Calculated properties

Compound, Symmetry, Theory, E_form [eV per atom], experiment
LaPd4Te2, P42/mnm, r²SCAN, -0.81, -
Hg3ZnSe4, I-42m, r2SCAN+rVV10, -0.37, -
Ba2Ga, I4/mmm, vdW-DF3-opt2, -0.32, -
YCuSn2, Cmcm, r²SCAN, -0.40, -
Mg3Fe3(PO4)4, P1, r2SCANh, -2.50, -
ZnNb3Se6, P6322, r²SCAN, -0.96, -
ilmenite cadmium titanium oxide, R-3, HSE, -2.39, "formation enthalpy -1186.6 kJ/mol (hexagonal, 298 K)"
GaS, R-3m, HSE06+D3, -0.76, "GaS (P63/mmc): formation enthalpy -194.1 kJ/mol, or -1.006 eV/atom (298 K)"
lutetium oxyfluoride (LuOF), P21/c, r²SCAN, -4.15, -
Mn3Fe3(PO4)4, P21, r²SCAN, -2.13, -
LiSiBO4, I-4, HSE, -2.69, -
Y2Se, Cmcm, r²SCAN, -1.33, -